{"formula": "wurtzite GaN", "sg": "No. 186", "case": "interstitial H adjacent to Ge on the Ga site, charge 0, Cs symmetry, atom: the defect's H, with 1 Ge and 2 Ga as neighbours", "xc": "r2SCAN", "Einstein wavenumber ν̃_E in the stiffest direction with the remaining atoms held fixed [1/cm]": 1700, "Einstein-oscillator wavenumber ν̃_E for one atom vibrating along its second-stiffest axis in an otherwise rigid lattice [1/cm]": 1360, "lowest principal Einstein frequency of the atom with the rest of the lattice held fixed [1/cm]": 1241}
{"formula": "beta-Si3N4", "case": "N self-interstitial, charge -3, C3h symmetry, atom: the defect's N, with 3 Si as neighbours", "xc": "RPBE at r2SCAN's lattice", "Einstein wavenumber ν̃_E in the stiffest direction with the remaining atoms held fixed [1/cm]": 858}
{"formula": "cubic Sc2O3", "case": "vacant Sc site adjacent to N on the O site, charge +2, C1 symmetry, atom: the defect's N, with 2 O as neighbours", "xc": "r2SCAN", "Einstein wavenumber ν̃_E in the stiffest direction with the remaining atoms held fixed [1/cm]": 1019, "Einstein-oscillator wavenumber ν̃_E for one atom vibrating along its second-stiffest axis in an otherwise rigid lattice [1/cm]": 983, "lowest principal Einstein frequency of the atom with the rest of the lattice held fixed [1/cm]": 238}
{"formula": "monoclinic HfO2", "sg": "P21/c", "case": "C on O's site next to F on O's site, charge +2, at a 3-fold site of O, C1 symmetry, atom: the defect's F, with 3 Hf and 4 O as neighbours", "xc": "r2SCAN", "Einstein wavenumber ν̃_E in the stiffest direction with the remaining atoms held fixed [1/cm]": 447, "Einstein-oscillator wavenumber ν̃_E for one atom vibrating along its second-stiffest axis in an otherwise rigid lattice [1/cm]": 367, "lowest principal Einstein frequency of the atom with the rest of the lattice held fixed [1/cm]": 234}
{"formula": "low quartz (SiO2)", "case": "C on the Si site adjacent to C on the O site, charge 0, C1 symmetry, atom: the defect's C nearest to C, with 1 C, 1 O and 1 Si as neighbours", "xc": "r2SCAN", "Einstein wavenumber ν̃_E in the stiffest direction with the remaining atoms held fixed [1/cm]": 1192, "Einstein-oscillator wavenumber ν̃_E for one atom vibrating along its second-stiffest axis in an otherwise rigid lattice [1/cm]": 966, "lowest principal Einstein frequency of the atom with the rest of the lattice held fixed [1/cm]": 452}
{"formula": "monoclinic ZrO2", "sg": "No. 14", "case": "interstitial H adjacent to a vacant O site, charge +1, at a 3-fold site of O, C1 symmetry, atom: the defect's H, with 3 Zr and 2 O as neighbours", "xc": "r2SCAN", "remark": "the H fills the vacancy", "Einstein wavenumber ν̃_E in the stiffest direction with the remaining atoms held fixed [1/cm]": 1306, "Einstein-oscillator wavenumber ν̃_E for one atom vibrating along its second-stiffest axis in an otherwise rigid lattice [1/cm]": 1067, "lowest principal Einstein frequency of the atom with the rest of the lattice held fixed [1/cm]": 725}
{"formula": "β-Ga2O3", "sg": "C2/m", "case": "P on Ga's site, charge +2, at a 4-fold site of Ga, Cs symmetry, atom: the defect's P, with 4 O as neighbours", "xc": "r2SCAN", "Einstein wavenumber ν̃_E in the stiffest direction with the remaining atoms held fixed [1/cm]": 729, "Einstein-oscillator wavenumber ν̃_E for one atom vibrating along its second-stiffest axis in an otherwise rigid lattice [1/cm]": 714, "lowest principal Einstein frequency of the atom with the rest of the lattice held fixed [1/cm]": 687}
{"formula": "monoclinic InGaZnO4", "sg": "No. 10", "case": "O self-interstitial adjacent to a Ga-on-Zn antisite, Ga and Zn ordered in rows, charge -1, C1 symmetry, atom: the defect's O, with 2 Ga and 1 Zn as neighbours", "xc": "r2SCAN", "remark": "further local modes may be missing", "Einstein wavenumber ν̃_E in the stiffest direction with the remaining atoms held fixed [1/cm]": 842, "Einstein-oscillator wavenumber ν̃_E for one atom vibrating along its second-stiffest axis in an otherwise rigid lattice [1/cm]": 566, "lowest principal Einstein frequency of the atom with the rest of the lattice held fixed [1/cm]": 231}